{"compound": "alpha-alumina", "space_group": "R-3c", "system": "Pd substituting for Al (PdAl), most stable geometry for each charge state", "method": "DFT-r2SCAN", "remark": "not checked against measurements", "relaxation volume (charge +1, Fermi level at the valence band top) [Å³]": 5.8, "relaxation volume (charge +1, Fermi level at the conduction band bottom) [Å³]": 13.7, "slope of the formation energy with tensile biaxial strain in the (001) plane (charge +1, Fermi level at the valence band top) [meV/%]": -67, "slope of the formation energy with tensile strain under uniaxial stress along [100] (charge +1, Fermi level at the valence band top) [meV/%]": -24}
{"compound": "3C polytype of SiC (F-43m) in which tellurium substitutes for 1.56% of the silicon atoms (7.6×10²⁰ dopants per cm³)", "system": "periodic dopants in the neutral charge state, lattice vectors of the r2SCAN-relaxed undoped host, spin-orbit effects omitted", "method": "LAK on r²SCAN geometries", "remark": "the same calculation in HSE06 missed its lab check", "theoretical change in the band gap (undoped host with as many electrons in jellium) [eV]": -0.051, "optical effective mass (undoped host with as many electrons in jellium) [m_e]": 0.377, "unscreened plasma energy (undoped host with as many electrons in jellium) [eV]": 2.35}
{"compound": "reaction Ru(C2H5)Cp(CO)2(g) + 2 HCHO(g) → Ru(s) + 7/2 C2H2(g) + 4 CO(g) + 7/2 H2(g)", "method": "ωB97M(2) with measured sublimation enthalpies", "remark": "the same calculation in ωB97M-V missed its lab check", "reaction enthalpy at 298 K [eV]": 8.88}
{"compound": "reaction IrO(hfac)* → Ir(hfac)* + O* on Ir(211)", "system": "hfac: hexafluoroacetylacetonate", "method": "RPBE//rev-vdW-DF2", "activation barrier from the adsorbed reactant [eV]": 0.77}
{"compound": "6-atom Pt cluster on a free-standing MoS₂ monolayer with 1/16 of the top-layer S atoms removed", "system": "unreacted on the surface", "method": "HSE06+D3(BJ)//r²SCAN+rVV10", "remark": "the same calculation in r2SCAN+rVV10 missed its lab check; the flat form isn't level", "energy of the heaped or upright form less the flat-lying form [eV]": -2.23}
{"compound": "In-Ga-Zn oxide (amorphous, 1:1:4 metal atomic ratio)", "system": "Zn atom (bonded to 5 O; to 4 O without the defect; 2.98 Å from the defect) at interstitial H (charge -1; as a hydroxyl; nearest metals Ga at 2.4 Å, Zn at 2.5 Å, Zn at 2.6 Å, Ga at 2.8 Å and Ga at 3.0 Å)", "method": "DFT-r2SCAN", "remark": "such values missed their lab check; a learned potential made the glass; it may ionize in a larger cell; metals trap two of the electrons, and in HSE06 such forms are almost never as stable as charge +1", "quadrupole coupling C_Q of ⁶⁷Zn [MHz]": -24.5, "field-gradient asymmetry η": 0.20}
{"compound": "the reactant complex of the gas-phase oxidative addition RhCl(CO) + HCl → RhHCl2(CO)", "system": "triplet", "method": "ωB97X-D3(BJ)", "Cl-H distance (bond that the reaction breaks) [Å]": 1.31, "Cl-H Mayer bond order (bond that the reaction breaks)": 0.87, "Rh-Cl distance (bond that the reaction forms) [Å]": 2.76, "Rh-Cl Mayer bond order (bond that the reaction forms)": 0.29, "Rh-H distance (bond that the reaction forms) [Å]": 2.64, "Rh-H Mayer bond order (bond that the reaction forms)": 0.00}
{"compound": "clean (110) facet of W", "system": "reaction Zr(NMe2)4 → Zr(NMe2)3* + NMe2* (Zr(NMe2)4 = tetrakis(dimethylamido)zirconium) at a full inhibitor layer of bis(dimethylamino)dimethylsilane (bound by SiMe2(NMe2)2 → SiC4H12N* + C2H6N*; 1.3 per nm²), lateral cell area: 1.48 nm²", "method": "r²SCAN+rVV10", "remark": "the inhibitors move aside, over an unknown barrier", "reacting Zr-N distance at the transition state [Å]": 2.95, "reacting Zr-W distance at the transition state [Å]": 4.70, "reacting N-W distance at the transition state [Å]": 2.17}
{"compound": "a 5-atom Al cluster on bare TiN(111), ending in Ti", "system": "unreacted with the surface", "method": "DFT-PBEsol", "remark": "the same calculation in r2SCAN+rVV10 missed its lab check; includes a change of the slab's own moment; a larger cell may hold a lower, longer shape; the slab's magnetism may be an artefact", "energy of the heaped or upright form less the flat-lying form [eV]": 1.38}
{"compound": "Al-doped monoclinic Hf₀.₅Zr₀.₅O₂ (P21/c) with 6.25% of cation sites doped, charge-compensating O vacancies on 1.56% of O sites and uncompensated O vacancies on a further 3.12%", "system": "relaxed lattice parameters and positions (zero stress), one Hf₁₅Zr₁₅Al₂O₆₁ SQS, no configurational averaging", "method": "DFT-r2SCAN", "remark": "not checked against measurements", "mean static permittivity (at fixed strain)": 18.5, "mean optical permittivity": 4.99, "lowest principal static permittivity (at fixed strain)": 15.4, "middle principal static permittivity (at fixed strain)": 19.0, "highest principal static permittivity (at fixed strain)": 21.0}
{"compound": "AlN(10-10), outermost Al atoms each bonded to one OH, outermost N atoms each bonded to one H", "system": "reaction O-H* + Hf(NMe2)4 → O-Hf(NMe2)3* + HNMe2 (first ligand exchange), 0.93 nm² slab cell", "method": "ωB97M-V//r²SCAN+rVV10", "remark": "r2SCAN+rVV10 missed its lab check on barriers; no saddle was found; the barrier from the intact adsorbed state is unknown", "overall barrier (largest rise from any state to a later one, desorption included) [eV]": 1.21}
{"compound": "adsorbed W3 cluster on otherwise adsorbate-free wurtzite ZnO(10-10)", "system": "best structure from the search, no reaction with the substrate", "method": "DFT-PBEsol", "remark": "the same calculation in r2SCAN+rVV10 missed its lab check; rests on an intact structure that is metastable against reacting with the surface", "binding energy per atom against isolated adatoms (positive if bound) [eV]": 2.82, "energy to detach one atom as an isolated adatom [eV]": 3.98, "energy per atom relative to the bulk metal [eV]": 3.46, "binding energy per atom against free atoms (positive if bound) [eV]": 5.69}